First-principles data

| formula | space group | system | functional | remark | substitution energy [eV] |
|---|---|---|---|---|---|
| Fe<sub>2</sub>Si | P-3m1 | Os<sub>Fe</sub> defect (next to 8 Fe), substitution level 1/24 | r2SCAN | doubtful | 1.01 |
| Ta<sub>3</sub>Nb<sub>5</sub>P<sub>8</sub> | Amm2 | Ti<sub>Nb</sub> defect (site 3 of 4), substitution level 1/10 | HSE06 | doubtful: it includes the strain energy of another functional's geometry | -0.10 |